Calculated properties

Formula & Method & ΔHr at 298 K [eV] \\
\hline
reaction 6 AlH3(N(CH3)3)(g) + 2 WOF4(g) → W(s) + WO2F2(g) + 6 AlF(g) + 6 N(CH3)3(g) + 9 H2(g) & CCSD(T) with measured sublimation enthalpies & 3.81 \\